Calculated properties

With B3LYP-D4/C-PCM, we obtain for the aqueous cleavage of the B-N bond of B(NH2)2-NHB(NH2)2 (a cluster model of boron nitride) by water, assisted by H3PO4 (3 additional explicit H₂O, etchant at 1 mol L⁻¹, associative reaction path) (remark: this method missed its lab check; probably overstates the barrier, as another protonated group would leave first) an increase in Gibbs energy at 25 °C across the pair of points setting the barrier in ωB97M-V of 67.6 kJ mol⁻¹. With HSE06, we obtain for Ga on Mg's site next to Li on Mg's site in MgO in Fm-3m (charge -1, spin 1/2, about C2v symmetry, nucleus: Li with 6 O at 2.10 to 2.21 Å, part of the defect, 2.9 Å from the atom with the most spin) (remark: this charge is never the stable one) a contact hyperfine coupling to the lithium-7 nucleus of 0.85 MHz, an anisotropic ⁷Li hyperfine constant b (A∥ = a + 2b) of 0.54 MHz, an e²qQ/h for ⁷Li of -0.04 MHz and a spin-up minus spin-down electron count in the atom's Voronoi cell of 0.001 electrons. With rev-vdW-DF2, we obtain for AbC/BcA-stacked ZrSSe over ZrS2 (S, Zr and Se planes from the bottom up) (stacking sequence read from the bottom up, capital letters denote anions, lattice-matched by strain) (remark: not checked against measurements) a VBM relative to the vacuum level above of -5.945 eV and a vacuum-aligned CBM (top-side vacuum reference) of -5.583 eV. Calculations on a freestanding (111) thin film (t = 0.64 nm) of TaN in Fm-3m (5 atomic layers, Ta-terminated on both sides, T = 300 K, transport along [10-1]) with PBEsol + non-self-consistent spin-orbit coupling on rescaled r2SCAN geometries (remark: not checked against measurements) yield a ballistic conductance divided by width (Gb/W) of 5.69 G₀/nm, an area-specific ballistic conductance G_bal/A of 0.699 ×10¹⁵ S/m², a specific ballistic conductance (G/A) divided by its bulk value of 0.443 and a (σ/τ)/(σ/τ)_bulk at equal constant τ of 0.188.